Computed values

We ran r²SCAN, for the best-conducting or the mean polarisation on YPdIn2 (Cmcm) and found that its lowest plasmon energy for the most conductive or the average polarisation is 12.33 eV.

We ran r²SCAN, for the best-conducting or the mean polarisation on β1-NiZn (P4/mmm) and found that its lowest plasmon energy for the most conductive or the average polarisation is 13.28 eV.

We ran PBEsol, for the best-conducting or the mean polarisation on BaMgTl₃ (I4̄m2) (wavelength: 250, thickness: 10) (remark: above a zero of ε1 at 0.82 eV that is too damped to count) and found that its lowest plasmon energy for the most conductive or the average polarisation is 9.51 eV.

When IrO₄Rh (Pmn2₁) is calculated with r²SCAN, for the best-conducting or the mean polarisation (remark: above a zero of ε1 at 1.62 eV that is too damped to count), the lowest plasmon energy for the most conductive or the average polarisation is 10.38 eV.